C8H6N2O2Se4 (space group P-1), +1.6% biaxial strain in the (100) plane, other dimensions held
functional: mTASK
harmonic mean of the directional hole effective masses: 0.685 mₑ

ZrMoWO8 (space group Cm)
functional: HSE06
remark: doubtful
harmonic mean of the directional hole effective masses: 1.878 mₑ